* RbHoS$_{2}$(0001)/Sb$_{2}$Te$_{2}$Se(0001) interface: r2SCAN+rVV10 work of separation (WoS) 0.23 J m-2, minimum interfacial distance 3.88 angstrom, interfacial dipole -1.92 eV